First-principles data

With r2SCAN, we obtain for BaRh5P2 (barium rhodium phosphide) [Immm] a ⟨V_Bader⟩(Ba) of 22.1 Å³, a ⟨V_Bader⟩(Rh) of 16.6 Å³ and a ⟨V_Bader⟩(P) of 13.1 Å³.
With r2SCAN, we obtain for Tl2BeGeS4 [I-4] a ⟨V_Bader⟩(Tl) of 29.1 Å³, a ⟨V_Bader⟩(Be) of 2.1 Å³, a ⟨V_Bader⟩(Ge) of 13.2 Å³ and a ⟨V_Bader⟩(S) of 28.4 Å³.
Calculations on intermetallic TiIrPd [Cmcm] with r2SCAN yield a ⟨V_Bader⟩(Ti) of 9.0 Å³, a ⟨V_Bader⟩(Ir) of 19.5 Å³ and a ⟨V_Bader⟩(Pd) of 15.6 Å³.
With r2SCAN+rVV10, we obtain for Cs3AgMg2Br8 (cesium silver magnesium bromide) [P-3m1] a ⟨V_Bader⟩(Cs) of 40.4 Å³, a ⟨V_Bader⟩(Ag) of 19.8 Å³, a ⟨V_Bader⟩(Mg) of 6.4 Å³ and a ⟨V_Bader⟩(Br) of 43.7 Å³.
With r2SCAN+U, we obtain for MgInMoO4 (magnesium indium molybdenum oxide) [Imma] a ⟨V_Bader⟩(Mg) of 5.6 Å³, a ⟨V_Bader⟩(In) of 11.2 Å³, a ⟨V_Bader⟩(Mo) of 12.2 Å³ and a ⟨V_Bader⟩(O) of 14.6 Å³.
With r2SCAN+rVV10, we obtain for CsAcSnS3 [P21/m] a ⟨V_Bader⟩(Cs) of 39.2 Å³, a ⟨V_Bader⟩(Ac) of 25.3 Å³, a ⟨V_Bader⟩(Sn) of 25.0 Å³ and a ⟨V_Bader⟩(S) of 36.9 Å³.
Calculations on intermetallic Sc3Zr2In [Pmc21] with r2SCAN yield a ⟨V_Bader⟩(Sc) of 14.8 Å³, a ⟨V_Bader⟩(Zr) of 31.0 Å³ and a ⟨V_Bader⟩(In) of 34.6 Å³.
With r2SCAN, we obtain for CuCoGeS4 [Imma] a ⟨V_Bader⟩(Cu) of 13.6 Å³, a ⟨V_Bader⟩(Co) of 9.3 Å³, a ⟨V_Bader⟩(Ge) of 10.7 Å³ and a ⟨V_Bader⟩(S) of 20.2 Å³.